{"compound": "FeCuBaYO₅", "space_group": "P4mm, no. 99", "system": "+1.5% uniaxial strain along [001]", "method": "revPBE", "magnetic moment [μB per atom]": 0.48}
{"compound": "TiHf2NbO8", "space_group": "P2", "system": "-1.5% uniaxial strain along [010]", "method": "DFT (r2SCAN)", "magnetic moment [μB per atom]": 0.08}
{"compound": "Mn₃Fe₃Sn₂ intermetallic", "space_group": "P-6m2, no. 187", "system": "+1.5% biaxial strain in the (0001) plane", "method": "DFT-PBE", "magnetic moment [μB per atom]": 1.50}
{"compound": "CrH2", "space_group": "Fm-3m", "method": "DFT (r2SCAN)", "remark": "not the ground state; doubtful", "magnetic moment [μB per atom]": 1.01}
{"compound": "Fe₇Co₄Mn₃ intermetallic", "space_group": "P4/mmm, no. 123", "method": "DFT-PBE", "magnetic moment [μB per atom]": 2.03}
{"compound": "V3Fe3B", "space_group": "Fd-3m", "method": "DFT-PBE", "magnetic moment [μB per atom]": 0.52}
{"compound": "Co₂PtNi intermetallic", "space_group": "Pmmm, no. 47", "system": "on the lattice of Co2PtPd", "method": "LAK", "magnetic moment [μB per atom]": 1.30}
{"compound": "LiFe6SnGe3", "space_group": "R3m", "system": "-2.4% biaxial strain in the (0001) plane, other dimensions held", "method": "DFT-PBEsol", "remark": "doubtful", "magnetic moment [μB per atom]": 0.83}